Ag3TaF8 (C2/c, monoclinic) was studied in r²SCAN, where its bulk modulus equals 56 GPa. Within r2SCAN+rVV10 shifted to the HSE06 gap, Fr2K5O2Br3 (I4/mmm) is found to have a refractive index at 589 nm (across c) of 1.73 and a refractive index at 589 nm (along c) of 1.91. Within r2SCAN+rVV10, NaVTe2 (C2/m, monoclinic) is found to have an absorption of a small sphere in water (400 to 700 nm) of 9.6 μm²/μm³ and an absorption of a small sphere in water (700 to 1350 nm) of 4.8 μm²/μm³. Within r²SCAN, Ag5S2F (Cm, monoclinic) is found to have a states at the Fermi level per eV per atom of its element (Ag 4d) of 0.036, a states at the Fermi level per eV per atom of its element (S 3p) of 0.18 and a states at the Fermi level per eV per atom of its element (F 2p) of 0.006. Within r2SCAN+U, Cu(BF4)F (C2/c, monoclinic) is found to have a volume of 12 Å³/atom. Within r²SCAN, Pd2AuIn (Pmma, orthorhombic) is found to have a permittivity at 633 nm (ε1) of -4.5 and a permittivity at 633 nm (ε2) of 16. Within r2SCAN shifted to the HSE06 gap, cubic perovskite CsMgF3 is found to have an onset of direct absorption at 10 per μm of 9.86 eV, a direct absorption at 589 nm of 0.00 per μm and an efficiency of an ideal solar cell 0.5 μm thick by direct absorption of 0.0 %. Within r²SCAN, Zr4ZnO2 (Cmcm, orthorhombic) is found to have a field gradient Vzz (Zn) of 2.01 ×10²¹ V/m², a field gradient's asymmetry (Zn) of 0.12, a quadrupole coupling size (Zn) of 5.92 MHz, a highest NQR line (Zn) of 1.77 MHz, a field gradient Vzz (O) of 2.02 ×10²¹ V/m² and a field gradient's asymmetry (O) of 0.59. Within r2SCAN+rVV10, SrAgBiCl6 (P-31c, trigonal) is found to have an electrons per atom (filled shells, Ag 4d) of 9.9, a band centre from the valence band top (filled shells, Ag 4d) of -1.52 eV, an electrons per atom (filled shells, Bi 6s) of 2.0, a band centre from the valence band top (filled shells, Bi 6s) of -9.45 eV, an electrons per atom (filled shells, Bi 6p) of 1.8 and an electrons per atom (filled shells, Cl 3p) of 5.6. Ta2NbRu3 (P4/mmm, tetragonal) was studied in r²SCAN, where its nearest neighbours (Ta–Ru) equals 2.63 Å and its nearest neighbours (Nb–Ru) equals 2.89 Å. Within HSE06, C5H4O4 (Cmcm, orthorhombic) is found to have a theoretical least direct gap of 6.20 eV and a theoretical band gap with spin-orbit coupling of 6.20 eV. K2PdAs2Se6 (P-3, trigonal) was studied in r2SCAN+rVV10, where its hole mass (in the ab plane) equals 1.3 m_e and its hole mass (along c) equals 2.4 m_e. Li6Sr3Nb2O11 (Pmma, orthorhombic) was studied in r²SCAN, where its nearest neighbours (Li–O) equals 1.80 Å, its nearest neighbours (Nb–O) equals 1.85 Å and its nearest neighbours (Sr–O) equals 2.47 Å. Within r2SCAN+rVV10, Na3GeTe3 (P21/c, monoclinic) is found to have an electrons per atom (filled shells, Ge 4s) of 1.4, a band centre from the valence band top (filled shells, Ge 4s) of -8.82 eV, an electrons per atom (filled shells, Ge 4p) of 2.5, an electrons per atom (filled shells, Te 5s) of 1.8, a band centre from the valence band top (filled shells, Te 5s) of -10.05 eV and an electrons per atom (filled shells, Te 5p) of 4.8. Within r²SCAN, Y2RuSi2 (P4/mbm) is found to have a permittivity at 633 nm (ε1) of 8.4 and a permittivity at 633 nm (ε2) of 14. Within HSE06, CuPt3O6 (Cmmm) is found to have a theoretical least direct gap of 0.15 eV.